| Compound | Symmetry | Case | Functional | Remark | Result |
|---|---|---|---|---|---|
| rhombohedral In4As3Sb | R3m | -1% biaxial strain in the (0001) plane | r2SCAN+SOC | - | energy relative to the unstrained structure 2.126 meV per atom; mean in-plane stress (negative in compression) -1.147 GPa |
| La3In2Ga | P-3m1 | +1.5% uniaxial strain along [11-20] | PET-OMAD-S (machine-learned potential) | doubtful: this method may have relaxed the cell to another structure than the given one | energy relative to the unstrained structure -4.966 meV per atom; σ (uniaxial, tension positive) -1.776 GPa |